Simulation summary

vdW-DF2 run on Cd₃Hg₂Se₂Te₃ in Cm, #8, neutral cadmium vacancy (VCd) (next to 1 Se and 3 Te), 30-atom host supercell, chemical potentials taken from the elemental phases (remark: doubtful: it includes the strain energy of another functional's geometry) finished: defect formation enthalpy ΔHf = 1.3 eV
HSE06 run on Ti6O in P-31c, C substituting for O, 1 in 6 finished: substitution energy E_sub = 3.8 eV